Computed values

## Nb2C (space group Pnnm)
r2SCAN results
bulk modulus B0: 236 GPa

## Zr3Ni(110) (space group #62), spin polarization neglected
r2SCAN results
E_surf: 1.74 J m-2

## Hg2ScIn3Sn2S12 (space group C2/m)
HSE06 results
theoretical Eg^dir: 1.65 eV

## KHf2N3 (space group #139)
r2SCAN, harmonic results
lowest Γ-point optical phonon frequency (r2SCAN, negative if imaginary): 147 1/cm
largest vibrational wavenumber at the Brillouin-zone centre (r2SCAN, LO shift omitted): 816 1/cm
ω_min at cell-doubling q-points (r2SCAN, negative if imaginary): 64 1/cm
most negative vibrational frequency with the r2SCAN meta-GGA (0 if all frequencies are real): 0 1/cm
upper limit of the r2SCAN phonon spectrum: 957 1/cm
avg. phonon freq. (DFT, r2SCAN): 329 1/cm

## ordered W0.5Mo0.5O3 (space group #2)
r2SCAN+U+rVV10 results
magnetic moment per atom: 0.00 μB per atom

## Y2NiCu3 (space group #11)
PBEsol results
rigidity modulus: 21 GPa
modulus of elasticity in tension: 59 GPa

## CaSiF6 (space group P-1)
r2SCAN results
density ρ: 3.34 g/cm^3
cohesive energy of the solid: 5.25 eV/atom
experiment: CaSiF6 (phase not stated): density = 2.66 g/cm³ (291 K)

## NbAs2(10-1) (space group #12)
r2SCAN results
E_surf: 1.06 J m-2

## Na5O2(OH) (space group #36)
r2SCAN+rVV10 results
total (electronic + ionic) dielectric constant: 5.9

## W3Ge (space group #139)
r2SCAN+rVV10 results
bulk modulus B0: 235 GPa

## KTlGaAlSe4 (space group #112)
HSE06 results
volume per atom: 26.8 Å³ per atom

## Ca8Gd15AuO32 (space group #12)
r2SCAN results
Debye-averaged speed of sound: 2.90 km/s
maximum speed of sound in any direction: 5.56 km/s
minimum sound velocity over all directions: 2.18 km/s
polycrystalline acoustic impedance: 31.9 MRayl
amorphous limit of the lattice thermal conductivity at 300 K from the Cahill model: 0.81 W m-1 K-1

## Cu2NiMn3O8 (space group #12)
r2SCAN+U results
magnetic moment per atom: 0.50 μB per atom
experiment: CuNi0.5Mn1.5O4 (alloy, spinel): saturation moment per atom = 0.45 μB (4.2 K)

## HgSbAs (space group #160)
r2SCAN+D4 results
energy barrier for interlayer sliding: 2.97 meV/Å²
interlayer sliding barrier (at the harder gap if there are two): 2.97 meV/Å²

## Y2RuIr(113) (space group #123)
r2SCAN results
electron work function: 3.32 eV

## NaBa2La4Ni2Zn16Si2 (space group #139)
r2SCAN+rVV10 results
magnetic moment per atom: 0.00 μB per atom